DFT results

LaYRu₂Pb₂Si₂ (P1̄) | SG4 (remark: doubtful: it includes the strain energy of another functional's geometry) | energy of mixing from LaRuPbSi and YRuPbSi in the P21/m structure: 6.168 meV/atom